tetragonal La2ScInO (P4/mmm) was studied in MACE-MPA-0 (machine-learned potential), where its formation energy per atom equals -1.5 eV per atom.